First-principles data

Within DFT-r2SCAN, a Hf_Ti center in Ti2Gd2O7 pyrochlore (substituted fraction x = 1/8) is found to have a substitution energy of -1.08 eV.
A Br_Se center (site 2 of 2) in Mo4SSe2Te5 (Cm, No. 8) (substituted fraction x = 1/4) was studied in DFT (LDA) (remark: doubtful: it includes the strain energy of another functional's geometry), where its substitution energy equals 0.70 eV.
Within BLYP, a Cd_Al center in In-Al compound In2Al (C2/c, No. 15) (substituted fraction x = 1/8) (remark: doubtful: it includes the strain energy of another functional's geometry) is found to have a substitution energy of -0.04 eV.
An Au_Ni center in Sc-Ni-Al compound ScNi2Al3 (P6_3/mmc, No. 194) (substituted fraction x = 1/16) was studied in r2SCAN-L (remark: doubtful: it includes the strain energy of another functional's geometry), where its substitution energy equals 0.75 eV.
Within DFT-PBEsol, an As_Si center (next to 3 Si, 5 Ta and 2 V) in tantalum vanadium silicide Ta4V2Si5 (C2/c, No. 15) (substituted fraction x = 1/20) is found to have a substitution energy of 0.57 eV.
Within DFT-HSE06, an Ag_Cu center (next to 8 Al, 1 Cu and 5 Ir) in Ir-Ni-Cu-Al compound Ir2Ni3Cu3Al8 (P4mm, No. 99) (substituted fraction x = 1/6) is found to have a substitution energy of 0.86 eV.
Within vdW-DF2, In substituting for Mg (site 3 of 3) in Mg2ZrPt3 (P-3m1) (1 in 12) (remark: doubtful: it includes the strain energy of another functional's geometry) is found to have a substitution energy of 1.35 eV.
A Zn_Al center (next to 2 Ag and 10 Al) in Ag-Al compound AgAl7 (Fm-3m, No. 225) (substituted fraction x = 1/28) was studied in DFT-PBEsol, where its substitution energy equals 0.12 eV.